r²SCAN+D3(BJ) gives Li_Hg in stannite-type SnHgCu2Te4 (1 of 5 replaced) a calculated HOMO-LUMO gap of 0.000 eV.